clean Co(0001), ordered monolayer of the alkyne C20H38 (R-C≡CH → RCC* + ½ H2, R = octadecyl), 3.81 molecules per nm², 1 per cell by rev-vdW-DF2 → tail gauche bond count 0 per cell, average number of bonds anchoring the adsorbate to the surface 6 per molecule, average length of the bonds between the molecule's carbon and surface cobalt 2.00 angstrom
pristine InP (110) facet, In atom (in C2H6In; bonded to 2 C, and to P and In of the surface) of reacted InMe3 (split into C2H6In (on In and P) and CH3 (on P)), coverage 0.68 per nm² by r2SCAN ΔSCF on r2SCAN+rVV10 geometries (remark: its lab check passed, but had no case like this; its calibration, in a metal, may not carry over; other products may be lower) → In 3d5/2 BE (vs. E_vac of the adsorbate-free surface, one-point calibration to experiment) 448.48 eV
gaseous SnMe, name: methyltin by binary-encounter-Bethe (BEB) theory on G0W0 levels//ωB97X-D3(BJ) (remark: this method missed its lab check) → maximum total electron-impact ionization cross section 8.72 Å²
one Ti atom on free-standing pristine monolayer 1H-WSe2, at 4% biaxial tension by r2SCAN+rVV10 (remark: not checked against measurements; may not be converged; a trap on the path costs more to leave; assumes that the spin changes freely) → penetration barrier through the sheet from the landing site 0.28 eV
amorphous InGaO_x (In/Ga = 1/2), O atom (neighbours Ga at 1.87 Å (which has 4 O), Ga at 1.89 Å (4 O), Ga at 1.93 Å (4 O); 1.67 Å from the defect) at an O vacancy (charge +2; the missing O was bonded to 1 In and 2 Ga; nearest metals Ga at 2.0 Å, Ga at 2.1 Å, In at 2.2 Å, Ga at 3.3 Å and Ga at 3.5 Å) by LAK with a full core hole on r2SCAN geometries (remark: such values missed their lab check; a learned potential made the glass) → O K-edge XAS onset shift vs. the same atom in the defect-free structure 0.22 eV, E_centroid(with defect) − E_centroid(without defect) for the same atom's O K-edge absorption -0.39 eV
near-interfacial P_Si defect with H incorporated in Si₃N₄-on-Si(001), 9.3 Å into the Si from interface 1 by HISS (remark: one site in one model; the passivant doesn't stay bonded at the defect; its depth differs with its charge; not checked against measurements) → Eb vs. free H atom (EF at Si midgap, positive if bound) 0.89 eV, H binding energy with respect to the isolated atom, Fermi energy at the conduction-band edge of Si (positive if binding is favourable) 1.59 eV
cubic Y₂O₃, Al_{Y} center, charge +2, spin 1, on the Y site with 6 O at a mean 2.28 Å, about C2 symmetry, nucleus: Y with 6 O at 2.24 to 2.37 Å, 4.96 Å from the atom with the most spin, mean of 2 alike by HSE06 hybrid DFT (remark: the isotropic part lacks core polarization) → isotropic part of the ⁸⁹Y hyperfine tensor -0.28 MHz, anisotropic ⁸⁹Y hyperfine parameter b (A∥ = a + 2b) -0.33 MHz
SiF4 adsorbed on Si(111), with one Cl on each top Si atom, coverage 0.87 per nm², intact by RPBE-D3//r2SCAN+rVV10 (remark: not checked against measurements) → Ead (negative values indicate attraction to the surface) -0.15 eV
cubic BN, C_{N}-C_{N} complex, charge -1, spin 1/2, about C2v symmetry, nucleus: B with 4 N at 1.56 to 1.57 Å, 3.97 Å from the atom with the most spin, mean of 2 alike by HSE06 hybrid DFT (remark: in a test radical the isotropic part was over 25% off the all-electron value) → ¹¹B isotropic HFCC 2.69 MHz, b(¹¹B) (A∥ = a + 2b) 0.97 MHz
slab model of the monoclinic Hf₀.₅Zr₀.₅O₂ (111) surface (P21/c, free-standing, 5 cation layers), Hf and Zr in alternate planes, with 4 HF taken up on each face per 49 Å² cell by r2SCAN+rVV10 (remark: not checked against measurements; sensitive to the arrangement of H) → relaxation of the metal-layer spacing d_2,3 compared with the bulk crystal (first layer on the side with the higher vacuum energy level) 0.2 %, relaxation of the metal-layer spacing d_3,4 compared with the bulk crystal (first layer on the side with the higher vacuum energy level) 0.2 %, relaxation of the metal-layer spacing d_4,5 compared with the bulk crystal (first layer on the side with the higher vacuum energy level) 0.0 %
a-CaMgSi₂O₆, reaction Mg-O + NH3 → Mg-NH2 + H-O of one molecule with one Mg-O bond, at one 1.96 Å bond picked as typical, with the attacked Mg bonded to 4 O, and the leaving O to 1 Si, 1 Mg and 1 Ca at angles of 104° and 127° to the bond by transition-state theory on r2SCAN+rVV10 (remark: not checked against measurements; a learned potential made the glass; other bonds change too; may be several orders of magnitude too high; the search is unsure in glasses with a metal; the attacked bond doesn't fully break; no tunnelling or back reaction) → log10 of the reaction rate per bond in s⁻¹ at 25 °C, in equilibrium with the gas at 1 bar -24.4
Ru(C6H6)(chd) adsorbed on Al-terminated RuAl(100) precovered with 22.3 Ru per nm², 1.61 nm² cell, chd: 1,3-cyclohexadiene by rev-vdW-DF2 (remark: this method missed its lab check on clean surfaces; the surface itself rearranges; an adsorbate's ring lies on the surface, and has nearly left its metal; it may split as it lands; the search may have missed a lower arrangement of the layer) → adsorption energy, with more negative values meaning stronger binding -6.86 eV
corundum (Al₂O₃), Mg_{Al}-Ga_{Al} complex, charge +1, spin 1, about C1 symmetry, nucleus: O with 3 Al at 1.83 to 1.92 Å and 1 Mg at 1.96 Å, 4.24 Å from the atom with the most spin by r2SCAN on HSE06 geometries (remark: the sign means little, as η is near 1) → eQV_zz/h at the ¹⁷O nucleus 1.68 MHz
amorphous InGaZnO4 with 6.9 OH per nm², band of the symmetric Si-H stretch of SiH2 bonded to two O (one mode per cell) at the reacting site after the step O-SiH2(NEt2)* + H2O → O-SiH2(OH)* + HNEt2 (earlier: SiH2(NEt2)2 binds at O-H and loses NEt2 as HNEt2), 1.2 nm² cell by r2SCAN+rVV10 (remark: not checked against measurements; one small patch, and a learned potential made the glass; the product may have lower forms) → IR intensity per cell with the field normal to the surface 2.4 km/mol
(101̄0) face of AlN, otherwise bare, reaction In(CH3)2* + H* → InCH3* + CH4(g) (elimination from an adsorbed fragment; the group's CH3 leaves with the other site's H) at two bonded surface atoms (Al-H and N-In(CH3)2), 1.23 nm² cell by r2SCAN+rVV10 (remark: not checked against measurements; other bonds change too; the surface rearranged as it relaxed) → reaction energy ΔE with the products at infinite separation -0.42 eV, E_adsorbed products − E_reactants, before desorption -0.81 eV, ΔE for desorption of the volatile product 0.39 eV
the reaction C2H2* → CHC* + H* on Mo/Si-terminated tetragonal MoSi2(110) by rev-vdW-DF2 (remark: not checked against measurements) → energy of reaction with all species adsorbed separately 1.05 eV